Calculated properties

Formula; Symmetry; Theory; Volume per atom [Å³/atom]
HgAl3GaSb4Te; Pm; SevenNet-l3i5 (machine-learned potential); 31.3